Calculated properties

We ran r²SCAN on trigonal Fe2Mn (P-3m1) (remark: doubtful) and found that its mL (most magnetic element) is 0.048 μ_B.
When monoclinic MoS5Se3Sn3 (Cm) is calculated with r²SCAN, the volumetric mass density is 4.766 g/cc, the mean nearest-neighbor separation is 2.517 angstrom, the unit-cell edge length a is 12.82 angstrom, the unit-cell parameter b is 7.609 angstrom, the lattice parameter c is 7.375 angstrom and the lattice angle β of the conventional cell is 124.6 °.
When rhombohedral Al6Si5 (R-3c) (+2% strain along the [0001] axis, no transverse cell relaxation) is calculated with MN12-SX, the effective mass of electrons is 0.27 m_0.
When C15 ZrCr2 (Fd-3m) (+1.5% biaxial strain in the (111) plane) is calculated with PET-OMAD-S (machine-learned potential), the strain energy is 2.944 meV per atom and the mean biaxial stress (tension positive) is 2.151 GPa.
When orthorhombic Al2As3In2P (Cmm2) ((001) plane strained biaxially by +3%) is calculated with HSE03, the computed E_gap is 1.43 eV.
We ran r²SCAN on rhombohedral BeMgMn2Te4 (R3m) (remark: not the ground state) and found that its net magnetization is 1.25 μB per atom.
When trigonal S2Se2TiZr (P-3m1) is calculated with rev-vdW-DF2, the elastic modulus C33 is 44.59 GPa, the elastic modulus C44 is 14.19 GPa and the Hill-averaged Poisson ratio is 0.216.
We ran r2SCAN+rVV10 on trigonal NbSSe5Ti2 (P3m1) and found that its density of states within about 0.2 eV of the Fermi energy is 0.389 states/eV per atom.
When B3 BeS ((111) plane strained biaxially by +1.5%) is calculated with SevenNet-0 (machine-learned potential), the cell volume per atom is 14.8 Å³/atom.
We ran HSE06+D3(BJ) on hexagonal Mo2S8TaTi (P-6m2) (+1.6% [1-100] uniaxial strain) and found that its density of states within about 0.4 eV of the Fermi energy is 0.198 states/eV per atom.
When tetragonal MnPd6Zr (P4/mmm) is calculated with OFR2, the cell volume per atom is 15.1 Å³/atom.
We ran r²SCAN on triclinic InS5ScTe (P1) and found that its effective mass of electrons is 1.06 m_0.